Calculated properties

Cd$_3$MgSeTe$_3$ (#160), +1.2% shear deformation between [11$\bar{2}$0] and [0001] by DFT (PBEsol) => total energy per atom referenced to zero strain 0.175 meV/atom, shear stress τ 0.145 GPa
NiIr (#123) by WC => mean density of states in a window of roughly ±0.2 eV centred on E$_F$ 1.116 states/eV per atom, average electron speed at the Fermi level 4.029 10⁵ m/s
Mo$_2$NbC (#63), with the lattice vectors of NbV$_2$C by DFT-LDA => mean density of states in a window of roughly ±0.2 eV centred on E$_F$ 0.542 states/eV per atom
Ga$_2$InP$_2$Sb (#44), under uniaxial strain of -2.25% in the [010] direction by DFT-LDA => total energy per atom referenced to zero strain 4.149 meV/atom, σ (uniaxial, tension positive) -2.457 GPa